| Crystal | Space group | System | Theory | Remark | Result |
|---|---|---|---|---|---|
| Sr7Ca2 | P-31m | - | r2SCAN | - | plasma frequency ωp 0.86 eV; r.m.s. Fermi speed 2.07 ×10⁵ m/s; λ × ρ0 158 ×10⁻¹⁶ Ω m²; minimum plasma frequency 0.83 eV; ħω_p (max) 0.87 eV; product of resistivity and electron mean free path along the most favourable axis 153 ×10⁻¹⁶ Ω m² |
| BiAuSe | P3m1 | - | r2SCAN+rVV10 | - | EFG Vzz (Au) -2.21 ×10²¹ V/m²; asymmetry parameter of the electric field gradient at Au 0.00 |
| Pbca ZnAs(010) contacted by P-6m2 WC(10-11) | - | - | r2SCAN+rVV10 with HSE06 band edges | this method failed a lab check: a barrier's change between two metals on one substrate | n-type Schottky barrier height 0.75 eV; p-type Schottky barrier height 0.16 eV |
| ullmannite-type BiIrSe | - | - | GW (G₀W₀@r2SCAN) | - | calculated band-gap energy (incl. SOC) 0.85 eV |
| Zr3Rh2Ir | Cmmm | - | r2SCAN | - | EFG Vzz (Ir) -1.20 ×10²¹ V/m²; asymmetry parameter of the electric field gradient at Ir 0.80; abs(CQ) for Ir 23.7 MHz; highest Ir NQR frequency 13.1 MHz |
| SrPt2Au3 | P6/mmm | - | r2SCAN | - | EFG Vzz (Au) 27.2 ×10²¹ V/m²; asymmetry parameter of the electric field gradient at Au 0.42; abs(CQ) for Au 360 MHz; highest Au NQR frequency 185 MHz |
| Rb2LiHgCl5 | Cmc2_1 | - | r2SCAN+rVV10 | - | abs(CQ) for Hg 195 MHz; highest Hg NQR frequency 102 MHz |
| CaBi(BO3)2 | R-3 | - | r2SCAN shifted to the HSE06 gap | - | calculated optical absorption onset relative to Eg 0.29 eV; direct optical absorption onset E_onset at 10 μm⁻¹ 1.28 eV; α_dir(589 nm) 1.5 per μm; theoretical maximum power conversion efficiency of a 0.5 μm thick solar cell from direct absorption 8.9 % |
| C3H5LiO2 | P2_1/c | holes in the valence band | r2SCAN+SOC | The holes are so heavy that they may hop rather than move in bands, which the calculation assumes | highest power factor normalised by the relaxation time at 300 K 3.9 ×10¹⁰ W/(m K² s) |
| TlBiS2 | R-3m | vacant S site | DD-RSH-CAM | further charges may be stable | trap level Et − Ev (2+/0) 0.56 eV; trap depth Ec − Et (2+/0) 0.11 eV |
| CuNpI6 | C2/m | - | r2SCAN+U+rVV10 | - | hull distance 85 meV/atom |
| Ba2Ga6O11 | Pnnm | Cl incorporated on the O sublattice, Wyckoff position 4g (0.06, 0.3, 0), chemical potential limit giving the lowest defect formation energy | r2SCAN with HSE06 band edges | further charges may be stable | defect formation energy at mid-gap 1.12 eV |
| CaBi2O4 | C2/m | interstitial O, in the growth that favours it most | r2SCAN with HSE06 band edges | - | defect formation energy of the +2 charge state for EF at the valence band edge 0.10 eV |
| BaCaMgBi2 | Cmc2_1 | n-type carriers | r2SCAN+SOC | The undoped crystal's own electrons and holes change the coefficient by 10 μV/K or more up to 10¹⁸ per cm³ at 300 K, up to 10¹⁹ at 600 K and up to 10²⁰ at 900 K, and the second set's often at heavier doping and lower temperature too. Those values hang on the gap, and on giving electrons and holes the same relaxation time. r2SCAN usually makes a gap too narrow. HSE06 gives these bands a gap of 0.11 eV | Seebeck coefficient α for a doping density of 1e+18/cm³ at 900 K -17 μV/K |
| SrIr2GeSi | I4mm | iridium-193 Mössbauer spectra | r2SCAN | - | Ir quadrupole splitting -0.81 mm/s; EFG Vzz (Ir) -5.07 ×10²¹ V/m²; asymmetry parameter of the electric field gradient at Ir 0.46 |
| α-SrCN2 | Pnma | calculated at 300 K | r2SCAN | - | phonon thermal conductivity (κph) 6.8 W m⁻¹ K⁻¹; κL (isotopically pure) 6.8 W m⁻¹ K⁻¹; lattice thermal conductivity of a polycrystal with 100 nm grains 4.7 W m⁻¹ K⁻¹; lattice thermal diffusivity (D_lat) 3.9 mm²/s; heat-capacity-weighted relative anharmonic linewidth (% of phonon frequency) 1.5 |
| ZrPtZn | Cmcm | - | r2SCAN | - | EFG Vzz (Pt) -12.7 ×10²¹ V/m²; asymmetry parameter of the electric field gradient at Pt 0.79 |
| SrZn2O3 | Immm | Co incorporated on the Zn sublattice, defect formation energy minimized over growth conditions | r2SCAN with HSE06 band edges | further charges may be stable | defect formation energy at mid-gap 0.10 eV |
| BaIrAl2 | Cmcm | iridium-193 Mössbauer spectra | r2SCAN | - | Ir quadrupole splitting 3.88 mm/s; EFG Vzz (Ir) 25.1 ×10²¹ V/m²; asymmetry parameter of the electric field gradient at Ir 0.04 |
| NiAuIn4 | P4/mmm | - | r2SCAN | - | EFG Vzz (Au) -3.19 ×10²¹ V/m²; asymmetry parameter of the electric field gradient at Au 0.00; abs(CQ) for Au 42.2 MHz; highest Au NQR frequency 21.1 MHz |
| RbTlRhF6 | P312 | - | r2SCAN shifted to the HSE06 gap | - | refractive index at a wavelength of 589 nm 0.89 |
| RbCaFe4As4 | P4/mmm | - | r2SCAN+SOC | - | magnetocrystalline anisotropy K 0.23 MJ/m³; MAE 0.075 meV per magnetic atom |
| Sr2CaIrO6 | I4/m | - | r2SCAN | - | EFG Vzz (Ir) 3.50 ×10²¹ V/m²; asymmetry parameter of the electric field gradient at Ir 0.00; abs(CQ) for Ir 69.1 MHz; highest Ir NQR frequency 34.5 MHz |
| InSbS | C2/m | Cl on S's site | DD-RSH-CAM | further charges may be stable | trap depth Ec − Et (1+/1-) 0.32 eV |